First-principles data

GW (G0W0@HSE06) run on CrAgTe2 (R3m) finished: calculated band gap = 0.8 eV
r²SCAN run on RuSe2 (Pa-3) finished: calculated band gap = 0.5 eV; vs experiment: band gap 0.9 eV
r²SCAN run on Ag5KS3 (P-62c) finished: calculated band gap = 0.8 eV
r²SCAN+rVV10 run on TlCdAsBr6 (P312) finished: calculated band gap = 2.6 eV
HSE run on CsPd2F5 (Imma) finished: calculated band gap = 2.6 eV
HSE run on NiMg31O32 (Pm-3m) finished: calculated band gap = 5.7 eV
HSE run on PtSe2O5 (C2/c) finished: calculated band gap = 2.4 eV
r²SCAN run on IrYGe (P-62m) finished: calculated band gap = 0.0 eV
r²SCAN run on filled skutterudite Fe4CaSb12 finished: calculated band gap = 0.0 eV; vs experiment: band gap 0 eV (filled skutterudite, a metal, no gap)
HSE run on Mg2LaH7 (P4_12_12) finished: calculated band gap = 3.4 eV
HSE run on Pa2FeGeO8 (Cmmm) finished: calculated band gap = 3.2 eV
r²SCAN+rVV10 run on C8H14Cu2N6O5 (C2/c) finished: calculated band gap = 1.7 eV
HSE run on Ti20Ba3O40 (C2/m) finished: calculated band gap = 1.3 eV
HSE run on MoTe2 (P-6m2) finished: calculated band gap = 1.3 eV; vs experiment: MoTe2 (P63/mmc): band gap 1.04 eV (unstrained, layered flake in photodetector)
HSE run on MnHCl3 (P-1) finished: calculated band gap = 4.7 eV
HSE run on Ag2MgC2O6 (C2/m) finished: calculated band gap = 3.0 eV
HSE run on Bi2PdSr4Sb2 (C2/m) finished: calculated band gap = 0.0 eV
HSE run on Zr5HfN6 (C2/m) finished: calculated band gap = 0.0 eV
r²SCAN run on Sc2AgSn3 (C2/c) finished: calculated band gap = 0.0 eV
HSE run on MgS (P4_2/mnm) finished: calculated band gap = 4.5 eV
r²SCAN run on GeIrO4 (Cmmm) finished: calculated band gap = 0.0 eV
r²SCAN run on In7AuBa2 (P4mm) finished: calculated band gap = 0.0 eV
HSE run on Hg2CaCs3Cl9 (P-3m1) finished: calculated band gap = 2.5 eV
r²SCAN+U+rVV10 run on CoRb2Br2F2 (C2/m) finished: calculated band gap = 3.5 eV